First-principles data

amorphous Si3N4 with 4.3 NH2 and 4.3 NH per nm², RuO4 adsorbed on a full inhibitor layer of hexafluoroacetylacetone (enol) (bound by Hhfac + NH2* → C5HO2F6* + NH3; 1.7 per nm²), 1.16 nm² cell by transition-state theory on optB88-vdW//r2SCAN+rVV10 (remark: not checked against measurements; one patch of a glass that a learned potential made; the slab has a lower form; with estimated vibrations) -> Arrhenius activation energy E_a,des for desorption of the intact molecule, T = 250 °C 0.45 eV, decadic logarithm of the molecular desorption rate constant in s⁻¹ at 150 °C 10.0, decadic logarithm of the molecular desorption rate constant in s⁻¹ at 250 °C 11.1, decadic logarithm of the molecular desorption rate constant in s⁻¹ at 350 °C 11.7